## GaCu2InO4 in P2/m
PBE results
ρ: 6.079 g cm⁻³
mean distance to the closest neighbouring atom: 1.920 angstrom
unit cell dimension a: 5.547 angstrom
b-axis length: 3.189 angstrom
length of lattice vector c: 6.100 angstrom
β angle of the conventional unit cell: 108.1 °